First-principles data

Compound; Space group; System; Theory; Remark; Work function [eV]
Mg2IrSi2(100) surface; P4/mbm, #127; 9.3 Å film; HSE06; -; 4.02
HfIrAl2(010) surface; Cmcm, #63; 19.1 Å film; r2SCAN+SOC; -; 3.61
Ta2VFe(110) surface; P4/mmm, #123; 8.7 Å film; HSE06; doubtful; 4.55
Nb2MnSi2; P4/mbm; (100) surface, 12.6 Å film; BEEF-vdW; not the ground state; 4.10
MgZnGa(110) surface; C2/m, #12; 11.1 Å film; LDA; -; 4.53
La3NiSn(10-10) surface; P6_3/mmc, #194; 19.2 Å film; PBEsol; -; 3.06
MnAl; Pmma; (100) surface, 14.9 Å film; HSE06; doubtful; 4.69
ZrTi2Fe3(110) surface; P4/mmm, #123; 6.3 Å film; r2SCAN; doubtful; 4.33